DFT results

A (100)-oriented surface of tetragonal AlZn7 (I4/mmm) (slab thickness = 5.8 Å) was studied in HISS (remark: doubtful: it includes the strain energy of another functional's geometry), where its E_surf equals 1.00 J m-2. A (001)-oriented surface of orthorhombic Cu2BaS2 (slab thickness = 5.1 Å) was studied in r2SCAN+D4 (remark: doubtful: it includes the strain energy of another functional's geometry), where its E_surf equals 0.72 J m-2. A (100)-oriented surface of tetragonal RuW8 (I4/mmm) (slab thickness = 9.4 Å) was studied in DFT-LDA (remark: doubtful: it includes the strain energy of another functional's geometry), where its E_surf equals 4.46 J m-2. Within HSE, a (010)-oriented surface of orthorhombic VZrHfN3 (Imm2) (slab thickness = 8.9 Å) (remark: doubtful: it includes the strain energy of another functional's geometry) is found to have an E_surf of 1.52 J m-2. A (100)-oriented surface of tetragonal Ni4Co3Mo (I4/mmm) (slab thickness = 8.7 Å) was studied in HISS (remark: doubtful: it includes the strain energy of another functional's geometry), where its E_surf equals 1.41 J m-2. Within r2SCAN-L, the (11-20) surface of C40 TiSi2 (P6222) (8.6 Å film) (remark: doubtful: it includes the strain energy of another functional's geometry) is found to have an E_surf of 1.73 J m-2. Within r2SCAN+rVV10, a (100)-oriented surface of orthorhombic Pb2MgS3 (Immm) (slab thickness = 7.9 Å) is found to have an E_surf of 0.64 J m-2. Within PET-OMat-S (machine-learned potential), a (11-20)-oriented surface of rhombohedral Ag2AuSr (R3m) (slab thickness = 4.7 Å) is found to have an E_surf of 0.63 J m-2. A (110)-oriented surface of tetragonal AlPdZr2 (P4/mmm) (slab thickness = 6.4 Å) was studied in r²SCAN, where its E_surf equals 1.62 J m-2. The (110) surface of V3Mo2Ru (P4/mmm) (4.3 Å film) was studied in r2SCAN+SOC, where its E_surf equals 2.91 J m-2. Within HSE12, the (11-20) surface of PtPd (P-6m2) (12.2 Å film) (remark: doubtful: it includes the strain energy of another functional's geometry) is found to have an E_surf of 1.67 J m-2. Within r2SCAN+SOC, a (010)-oriented surface of orthorhombic Rh2O3 (Pbcn) (slab thickness = 5.2 Å) (remark: doubtful: it includes the strain energy of another functional's geometry) is found to have an E_surf of 1.93 J m-2.